| Formula | Space group | System | Functional | Remark | Result |
|---|---|---|---|---|---|
| Ni$_{2}$CuAl$_{3}$ | P2$_{1}$/m, #11 | neutral Cu-on-Ni antisite defect (site 2 of 2), 24-atom cell | DFT (r2SCAN) | - | DOS within ~0.4 eV of E$_{F}$ 0.261 states/eV per atom |
| LaSc2BiO6 | Pmm2 | neutral F interstitial, 30-atom cell | DFT (LDA) | - | net spin magnetization integrated over the cell 0.951 Bohr magnetons; largest local magnetic moment (spin contribution) 0.158 Bohr magnetons |
| TiNb$_{3}$Al$_{6}$Pt$_{6}$ | Pmm2, #25 | - | DFT (r2SCAN) | - | DOS within ~0.4 eV of E$_{F}$ 0.599 states/eV per atom; VRH shear modulus G 78.97 GPa; Young's modulus E in the Hill approximation 206.9 GPa; Nb$_{2}$Al$_{3}$Pt$_{3}$–Ti$_{2}$Al$_{3}$Pt$_{3}$ mixing energy (Pmmn endmembers as reference) -10.20 meV per atom; Hill-averaged Poisson ratio 0.310; v$_{L}$ (polycrystal) 5.092 km s⁻¹ |
| PbFI | P4/nmm | sheet, 1 layer | r²SCAN+rVV10 | - | cleavage energy E$_{cl}$ 0.2 J/m2 |
| ordered Ta$_{0.5}$Nb$_{0.5}$W$_{0.5}$Mo$_{0.5}$ | F-43m, #216 | - | rMS-RPBEl | doubtful: it includes the strain energy of another functional's geometry | enthalpy of formation -0.1 eV atom⁻¹ |
| ordered SnAs$_{0.8}$P$_{0.2}$ | I4/mmm, #139 | - | r²SCAN+D3(BJ) | doubtful | DOS within ~0.2 eV of E$_{F}$ 0.393 states/eV per atom |
| Sr2LaRh4Sb3 | P-4m2 | neutral Sr vacancy, 30-atom cell | DFT (r2SCAN) | - | mean outward relaxation of the nearest neighbours around the defect -0.039 Å; greatest distance moved by any host atom 0.530 Å |
| ordered W$_{0.75}$Mo$_{0.25}$S$_{0.75}$Te$_{1.25}$ | P1, #1 | neutral vacant Te site (site 1 of 5), 24-atom cell | r²SCAN+rVV10 | - | mean outward relaxation of the nearest neighbours around the defect -0.075 Å; greatest distance moved by any host atom 0.124 Å |